1. ordered In$_{1.5}$Al$_{0.5}$NAs (Cm): DFT-PBEsol lowest optical phonon at the zone centre (negative if imaginary) 38.35 cm⁻¹
2. Pd$_5$ZnSe (P4/mmm): PET-OMat-S (machine-learned potential) lowest optical phonon at the zone centre (negative if imaginary) 76.92 cm⁻¹
3. InGaSSe$_2$ (Cc), under biaxial strain of -1.5% in the (010) plane, other dimensions fixed: DFT (r2SCAN) lowest optical phonon at the zone centre (negative if imaginary) 50.01 cm⁻¹, mean electronic relative permittivity 6.441, long-wavelength refractive index (mean over directions) 2.538
4. Ca$_3$BBiO$_3$ (P6$_3$/mmc): DFT (r2SCAN) (remark: doubtful: two programs disagree under PBEsol) lowest optical phonon at the zone centre (negative if imaginary) 57.04 cm⁻¹
5. Hg2SSe (I41/amd), at 2 GPa: hybrid DFT (HSE06) lowest optical phonon at the zone centre (negative if imaginary) 37.65 cm⁻¹
6. LiInTe$_2$ (lithium indium telluride) (P-3m1), uniaxial [11-20] strain of +1.5%, laterally clamped: DFT (r2SCAN) lowest optical phonon at the zone centre (negative if imaginary) 80.76 cm⁻¹
7. C15 TaCr$_2$, (111) in-plane biaxial strain of +1.5%: PET-OMat-S (machine-learned potential) lowest optical phonon at the zone centre (negative if imaginary) 144.4 cm⁻¹
8. MgBeGe$_2$Sb$_4$ (I-4): MACE-MPA-0 (machine-learned potential) lowest optical phonon at the zone centre (negative if imaginary) 50.72 cm⁻¹
9. Ag$_2$ZnSnS$_4$ (silver zinc tin sulfide) (Pc), (001) in-plane biaxial strain of +0.75%: DFT-PBEsol lowest optical phonon at the zone centre (negative if imaginary) 36.53 cm⁻¹
10. antifluorite magnesium silicide, [001] axis strained uniaxially by -1.2%: WC lowest optical phonon at the zone centre (negative if imaginary) 257.9 cm⁻¹
11. Ti$_3$Mo$_2$Si$_2$C$_7$ (R3m): DFT-PBEsol lowest optical phonon at the zone centre (negative if imaginary) 36.46 cm⁻¹
12. K$_2$MgH$_3$F (Immm), at 4.5 gigapascals: DFT (r2SCAN) lowest optical phonon at the zone centre (negative if imaginary) 126.3 cm⁻¹, mean electronic relative permittivity 2.689, long-wavelength refractive index (mean over directions) 1.640
13. ordered AlP$_{0.6}$Sb$_{0.4}$ (Imm2): PET-OMAD-S (machine-learned potential) lowest optical phonon at the zone centre (negative if imaginary) 54.65 cm⁻¹, mean lattice thermal conductivity at 300 K 18.60 W/(m K), mean lattice thermal conductivity at 300 K with a single isotope of each element 18.79 W/(m K)
14. Mg$_2$PbZnSe$_4$ (I-42m): hybrid DFT (HSE06) lowest optical phonon at the zone centre (negative if imaginary) 54.39 cm⁻¹
15. Ta$_2$TiV$_2$N$_5$ (P3m1): DFT-PBEsol lowest optical phonon at the zone centre (negative if imaginary) 90.15 cm⁻¹, resistivity from phonons at 300 K (in the basal plane) 22.22 μΩ cm, resistivity from phonons at 300 K (along c) 277.8 μΩ cm, electron-phonon coupling constant λ 0.253, electrons' mean free path at 300 K 12.86 nm
16. ordered Ba$_{0.5}$Sr$_{0.5}$GeO$_3$ (Fm-3m): DFT-PBEsol lowest optical phonon at the zone centre (negative if imaginary) 65.50 cm⁻¹